First-principles data

(110) surface of molybdenum with a 2×1 superstructure of oxygen in threefold hollows at half-monolayer coverage, surface Mo atom (bonded to O and 9 Mo, and to N of the adsorbate; 1.1 Å below the adsorbate-free surface's top heavy atom) beside adsorbed atomic N, surface concentration Γ = 0.89 nm⁻² | r2SCAN on r2SCAN+rVV10 geometries | ground-state QTAIM charge of Mo: 0.75 e | Mo Bader charge (core-hole state, incl. hole charge): 0.30 e
O vacancy near the amorphous HfO2/amorphous In3GaZn2O8 interface, distance from interface 1 into the amorphous In3GaZn2O8: 2.9 Å | HSE06 (remark: one site in one model; shallow levels aren't counted; includes a wider rearrangement of the stack; a lower structure may be missing) | only stable charge state within the gap of amorphous In3GaZn2O8: 2 e
gaseous SiH2, name: silylene | B2GP-PLYP-D3(BJ)//ωB97X-D3(BJ) (remark: not checked against measurements) | vertical electron affinity: 1.00 eV | vertical detachment energy of the anion: 1.02 eV
bare NiSi(010), in the setting Pnma, whose b is the shortest axis, C atom (bonded to 2 C and O, and to Si of the surface) of intact adsorbed acetylacetone (enol), coverage 0.89 per nm² | r2SCAN+rVV10 (remark: the thin slab distorts; the surface is metastable, as it has a lower form) | r(C-C): 1.51 Å | bond distance R(C–O): 1.52 Å | length of the C-Si bond to the substrate: 1.97 Å | vertical distance above the highest heavy atom of the adsorbate-free surface: 1.7 Å
gas-phase reaction Hf(CH3)2Cp2 + B(OH)(OSiH3)2 → Hf(OB(OSiH3)2)(CH3)2Cp + CpH, second reactant: a molecular model of boron's hydroxyl; surface modeled: silica | r2SCAN-D4//ωB97X-D3(BJ) (remark: not checked against measurements; part of the path wasn't followed, so the barrier may be higher) | ΔH‡(298 K) relative to separated reactants on the singlet surface: 63.5 kJ mol⁻¹
an adatom of Sb on free-standing monolayer 2H-WSe2 | rev-vdW-DF2 (remark: such values missed their lab check) | E(1+/0) - E_VBM: 0.09 eV | E_CBM - E(1+/0): 1.51 eV | (+1/0) charge transition level relative to the vacuum level: -5.23 eV | E(0/1-) - E_VBM: 1.45 eV | E_CBM - E(0/1-): 0.14 eV | (0/-1) charge transition level relative to the vacuum level: -3.86 eV
fluorosilicate glass (SiOF) with 7% F (modelled as Si36F8O68), one Kr atom, at one cell's bottleneck, in a ring of 8 Si and 8 O atoms, centred 2.41 Å from the nearest atom of the undisturbed glass, closest contact Kr to O 2.83 Å, at the transition state | r2SCAN+rVV10 (remark: the glass is a bond-switching model) | highest harmonic eigenfrequency of the guest with the glass immobilised: 160 1/cm | 2nd highest harmonic vibrational wavenumber of the guest in the rigid glass: 80 1/cm
diamond cubic Si [Fd-3m], interstitial Fe, charge 0, spin 1, about Td symmetry, nucleus: Si with 4 Si at 2.36 Å, 5.94 Å from the atom with the most spin, mean of 12 alike | DD-PBE0 on HSE06 geometries (remark: the isotropic part lacks core polarization) | ²⁹Si isotropic hyperfine coupling constant: 0.83 MHz | silicon-29 dipolar hyperfine coupling constant (A∥ − A_iso)/2: -0.12 MHz